Simulation summary

HfZrO4 in P-4m2, neutral Hf vacancy, 24-atom cell; GGA-PBE; net spin moment of the cell 4.001 μB; largest spin moment on one atom 0.577 μB
In4SSe3, substitutional Cd on the In site (site 4 of 4) in a sheet, 12.5% Cd; GGA-PBEsol (remark: doubtful: the moment doesn't fit the electron count, so bands are partly filled on this k-mesh); net spin moment of the cell 0.876 μB; largest spin moment on one atom 0.064 μB
wurtzite GaN in P63mc, Mn substituting for Ga, 1 in 18; GGA-PBEsol; net spin moment of the cell 4 μB; largest spin moment on one atom 3.456 μB
orthorhombic InN3ScY in Imm2, substitutional Ge on the In site, 1 in 5; LDA (remark: doubtful); net spin moment of the cell 0.407 μB; largest spin moment on one atom 0.092 μB